First-principles data

| crystal | space group | theory | remark | energy of mixing from HfCl2Br2 and HfCl2I2 in the P2/c structure [meV/atom] |
|---|---|---|---|---|
| ordered HfCl₂I₀.₅Br₁.₅ | P1 | HSEsol | doubtful: it includes the strain energy of another functional's geometry | 0.743 |